Task: estimate the r2SCAN+rVV10 result for Ga(NMe2)3 adsorbed on bare wurtzite ZnO(10-10) (not dissociated, surface concentration 0.75E14 cm-2).
Answer: shortest bond length between an N atom of the adsorbate and an Zn atom of the surface 2.06 Å, shortest bond length between an Ga atom of the adsorbate and an O atom of the surface 1.91 Å, largest adsorption-induced change in Ga-N bond length 0.196 Å, largest adsorption-induced change in C-N bond length 0.036 Å and largest adsorption-induced change in C-H bond length 0.011 Å